DFT results

| formula | system | functional | remark | energy relative to the polar phase [meV per 5-atom cell] |
|---|---|---|---|---|
| monolayer of In2Se3 based on the α-In2Se3 structure | at -4% biaxial strain, in a form with sixfold metals and the middle anion moved towards a lower metal, on the polar form's lattice | DFT (PBEsol) | not checked against measurements | -102.73 |
| an α-In2Se3-type monolayer of Ga2S3 | at +1% biaxial strain, in a form with sixfold metals and the middle anion moved along a lattice vector, on the polar form's lattice | DFT (PBEsol) | not checked against measurements | 108.28 |
| monolayer In2S3 in the α-In2Se3 structure | in a form with sixfold metals and the middle anion moved along a lattice vector, on its own relaxed lattice | DFT (LDA) | not checked against measurements | -74.66 |